| formula | symmetry | case | method | theoretical minimum vertical band gap [eV] |
|---|---|---|---|---|
| C<sub>16</sub>H<sub>6</sub>F<sub>4</sub>N<sub>2</sub>O<sub>2</sub> | P2<sub>1</sub>/c | P = 2 GPa | HSE06+D3(BJ) | 1.700 |